DFT results

Formula & Symmetry & System & Method & Ionization potential [eV] \\
\hline
Cd$_{2}$P$_{3}$I(0 1 0) surface & C2/c & 4.6 Å thin film & DFT-HSE06 & 4.66 \\